DFT results

deposition of MoSi2(s) from Mo(C6H6)2(g) and 2 SiH2I2(g), releasing 2 C6H6(g) and 4 HI(g); optB88-vdW//rev-vdW-DF2 (remark: this method missed its lab check, putting depositions too far uphill); reaction energy from total electronic energies: -0.24 eV; Gibbs reaction energy at 200 °C, all gases at 1 bar each: -2.20 eV; Gibbs reaction energy at 300 °C, all gases at 1 bar each: -2.57 eV; Gibbs reaction energy at 400 °C, all gases at 1 bar each: -2.95 eV
adsorbed C6H6 on Ir(111); detailed balance with unit sticking on rev-vdW-DF2 (remark: this method missed its lab check on binding energies); desorption rate constant at 200 °C, log10(k/s⁻¹): -6.0; desorption rate constant at 300 °C, log10(k/s⁻¹): -1.8; desorption rate constant at 400 °C, log10(k/s⁻¹): 1.1
C (Fd-3m), Be on C's site, net spin 2 μB at charge 0 and 1 μB at charge -1; DD-r2SCAN (remark: the spin is unsure; such values missed their lab check); classical (Franck-Condon) emission energy for radiative electron capture at charge 0: 4.16 eV; Franck-Condon photoionization energy for electron release from charge -1: 4.69 eV; vertical photoluminescence energy for hole capture at charge -1: 0.90 eV; vertical valence-band-to-defect transition energy, initial charge 0: 1.43 eV
CH on the Al-precovered (13.8 atoms nm⁻²), Al/Sc-terminated Al3Sc(111) surface, supercell area of 1.16 nm²; rev-vdW-DF2 (remark: this method missed its lab check on clean surfaces); formation energy w.r.t. CH4(g) + H2(g): 0.66 eV; adsorption energy relative to that on the clean surface (positive = destabilized): -0.64 eV
hcp Co (P63/mmc), Nb migration by the vacancy mechanism, path: the lowest for long-range travel, on Co's site, paired with a vacancy of Co; PBEsol (remark: a rival form or path lies close; the same calculation in RPBE missed its lab check); minimum eigenvalue of ΔPij = Pij(saddle) − ⟨Pij(ground state)⟩, averaged over orientations, P being the elastic dipole tensor (positive for expansion): -2.4 eV; second-largest eigenvalue of the migration dipole tensor P_sad − ⟨Pgs⟩, ground state averaged over its orientations, positive sign for dilation: 5.2 eV; largest eigenvalue of ΔPij = Pij(saddle) − ⟨Pij(ground state)⟩ averaged over orientations (positive for lattice expansion): 7.5 eV
pseudomorphic Au/Pt(111); RPBE (remark: the same calculation in r2SCAN+rVV10 missed its lab check on wetting); differential formation energy per atom of monolayer 1, unstrained bulk metal reference (wetting if negative): -0.26 eV; layer-resolved formation energy per atom, ML 2, relative to unstrained bulk metal: -0.03 eV; layer-resolved formation energy per atom, ML 3, relative to unstrained bulk metal: 0.04 eV; difference in surface energy between the 1 ML-covered and clean substrate, film atoms referenced to the bulk metal: -0.60 J/m2; monolayer binding energy per adatom, relative to atoms in vacuum, for the first ML (> 0 if bound): 2.72 eV; ΔE_bury per atom (first ML beneath one substrate layer): 0.28 eV
dissociation step *Al(CH2CHCH2)(CH3) → *Al(CH3) + *CH2CHCH2 on the (110) facet of NiAl terminated by both Al and Ni; r2SCAN+rVV10//rev-vdW-DF2 (remark: the same calculation in rev-vdW-DF2 missed its lab check; no saddle was found on the path); activation energy along the proposed path, from the adsorbed reactant: 0.03 eV
hydroxylated monoclinic HfO2(-111), with 2.3 terminal OH and 2.3 bridging OH per nm², reaction O-H* + GaEt3 → O-GaEt2* + C2H6 (first ligand exchange), 1.31 nm² cell; r2SCAN+rVV10 (remark: other bonds change too); Bader atomic charge Q(H) of the reacting atom in the transition-state structure: 0.48 e; Bader atomic charge Q(Ga) of the reacting atom in the transition-state structure: 1.44 e; Bader atomic charge Q(C) of the reacting atom in the transition-state structure: -0.43 e